| formula | space group | case | method | result |
|---|---|---|---|---|
| VWSn | I4/mmm | Ti substituting for V, 1 in 10 | PET-MAD-S 1.6 (machine-learned potential) | substitution energy -0.4 eV |
| K4In4As3P | P1 | - | hybrid DFT (HSE06) | volume 31 Å3/atom |